- amorphous InGaZnO4 generated with a cooling rate of 3 K/ps, Ga atom (bonded to 4 O; 2.99 Å from the defect) at an O vacancy holding one H (charge -1; as H on metal; the missing O was bonded to 2 In and 1 Zn; nearest metals In at 1.8 Å, In at 1.8 Å, Zn at 2.0 Å, Ga at 3.0 Å and Ga at 3.4 Å): r2SCAN (remark: not checked against measurements; a learned potential made the glass; metals trap two of the electrons, and in HSE06 such forms are almost never as stable as charge +1; without the cell's charged background, about 0.2 eV higher per unit of positive charge; with the core hole its sign may differ) initial-state gallium 1s core-electron binding energy minus its mean value in the film without defects 0.58 eV, initial-state ΔBE(Ga 1s) vs. the same atom without the defect 0.37 eV